Calculated properties

HISS gives near-interface V_Si in a SiO<sub>2</sub>/Si<sub>0.75</sub>Ge<sub>0.25</sub>(110) stack (Si<sub>0.75</sub>Ge<sub>0.25</sub> strained to Si) (in the Si<sub>0.75</sub>Ge<sub>0.25</sub>, 8.5 Å away from interface 2, site bonded to 1 germanium and 3 silicon atoms) (remark: one site in one model; one charge is only metastable; a nearby site is lower; a lower state of another sort isn't counted; the same calculation in HSE06 missed its lab check) an ε(-1/-2) − E<sub>VBM</sub>, Si<sub>0.75</sub>Ge<sub>0.25</sub> of 1.20 eV.
LDA predicts that polar orthorhombic (Pca21) ZrO2 ((101) film at -3% biaxial strain, lowest unconstrained path found for polarization reversal in 32 formula units) (remark: not checked against measurements) has a polarization switching barrier of 32.6 meV per formula unit.
binary-encounter-Bethe (BEB) theory on G0W0 levels//ωB97X-D3(BJ) predicts that gaseous Si(nPr)Cl (name: chloro(propyl)silicon) (remark: not checked against measurements) has a total ionisation cross section σ<sub>ion</sub> for 10 eV electrons of 0.269 Å², a total ionisation cross section σ<sub>ion</sub> for 12 eV electrons of 0.750 Å², a total ionisation cross section σ<sub>ion</sub> for 15 eV electrons of 2.71 Å², a total ionisation cross section σ<sub>ion</sub> for 20 eV electrons of 6.54 Å², a total ionisation cross section σ<sub>ion</sub> for 30 eV electrons of 11.7 Å² and a total ionisation cross section σ<sub>ion</sub> for 50 eV electrons of 15.5 Å².
HSE06 ΔSCF on r2SCAN+rVV10 geometries gives a surface O atom (bonded to H and Hf, and to Ti of the adsorbate; accepting an H bond from O; 0.1 Å above the adsorbate-free surface's top heavy atom) beside intact adsorbed Ti(OiPr)4 on hydroxyl-covered monoclinic HfO<sub>2</sub>(-111) with OH densities of 2.3 nm⁻² (terminal) and 2.3 nm⁻² (bridging) (surface concentration Γ = 0.57 nm⁻²) (remark: its lab check passed, but had no case like this) an O 1s binding energy (referenced to the vacuum level of the adsorbate-free surface, calibrated to one measured line) of 536.57 eV and a ΔBE(O 1s) vs. the substrate peak of 1.37 eV.
RPBE predicts that a single Re adatom on bare β-Mo2N(001) (remark: the same calculation in r2SCAN+rVV10 missed its lab check on barriers; the adatom is metastable, as it's lower once it enters or rearranges the surface; functionals disagree on its spin) has a lowest hopping diffusion barrier of 1.038 eV.
r2SCAN+rVV10 predicts that O<sub>3</sub> on the bare RuO<sub>2</sub>(110) surface (coverage 0.85 per nm², reacted: split into O2 (on Ru) and O (on Ru), 1 O-O bond opened) (remark: this method missed its lab check; the slab's magnetism is unchecked; the slab's magnetism is probably much exaggerated; other products may be lower) has an adsorption energy of the reacted state relative to the gas-phase molecule (negative if exothermic) of -4.09 eV.
r2SCAN molecular dynamics gives the recoil ejection of Ge from the surface of (100)-oriented Ge slab with a 2×1 reconstruction and every dimer atom singly terminated by Cl (outward kick perpendicular to the surface on the Ge atom (4 Ge-Ge surface bonds, 3.28 Å below the top atom), 1.28 nm² supercell at 0 K, one trajectory after 10.42 eV recoil) a restoring force on the germanium atom at t = 283.16 fs of 0.27 eV/Å.
harmonic transition-state theory on RPBE//rev-vdW-DF2 gives *CCHCHCHCC → *CCCHCHCC + *H over Ir(100) a log10(k<sub>1</sub>/s⁻¹), forward step, T = 200 °C of 8.2, a log10(k<sub>1</sub>/s⁻¹), forward step, T = 300 °C of 9.0, a log10(k<sub>1</sub>/s⁻¹), forward step, T = 400 °C of 9.7 and a log10(k<sub>rev</sub>/s⁻¹) at 300 °C, per site at unit coverages of 5.6.
HSE06 predicts that the (Ge<sub>Al</sub>–Zr<sub>Al</sub>) defect complex in α-Al<sub>2</sub>O<sub>3</sub> (charge +1, spin 1/2, about C3 symmetry, nucleus: O with 4 Al at 1.86 to 1.98 Å, 4.89 Å from the atom with the most spin, mean of 3 alike) (remark: this charge is never the stable one) has a smallest-magnitude principal value of the ¹⁷O hyperfine tensor of -2.55 MHz, an intermediate-magnitude principal value of the ¹⁷O hyperfine tensor of -2.59 MHz, an oxygen-17 hyperfine interaction tensor eigenvalue farthest from zero of -5.17 MHz and an A<sub>iso</sub>^core(¹⁷O) of 0.57 MHz.
r2SCAN-D4//ωB97X-D3(BJ) predicts that gaseous MoCl3(NCMe)2 (name: bis(acetonitrile)trichloromolybdenum) (remark: not checked against measurements; a ground state's spin is unsure; the ion may have a lower form) has an adiabatic electron affinity EA_ad (anion fragments into a weakly bound complex) of 1.60 eV.
TASK on r2SCAN geometries gives α-Ga<sub>2</sub>O<sub>3</sub>:W (R-3c) with W_Ga on 3.12% of Ga sites, 1.3×10²¹ cm⁻³ (neutral-dopant supercell, cell held at the pristine r2SCAN lattice, point symmetry 3 at the site, spin-orbit coupling omitted) (remark: not checked against measurements; one dopant per cell can't show mixed charge states) a number of itinerant carriers in the host bands per dopant of 0.00.
DD-PBE0 on HSE06 geometries gives Ir on Ga's site in InGaZnO4 (P2/m) (Ga and Zn ordered in rows, charge 0, spin 1, about Cs symmetry, nucleus: O with 1 Ga at 1.86 Å, 1 Zn at 1.99 Å and 1 Ir at 2.02 Å, 2.02 Å from the atom with the most spin, mean of 2 alike) an isotropic part of the ¹⁷O hyperfine tensor of -22.5 MHz, an electron–nuclear dipolar coupling constant T for ¹⁷O (A∥ = A<sub>iso</sub> + 2T) of 4.76 MHz, a ¹⁷O quadrupolar coupling constant C<sub>Q</sub> of 6.01 MHz and a N↑ − N↓ in the atom's Voronoi cell of 0.125 electrons.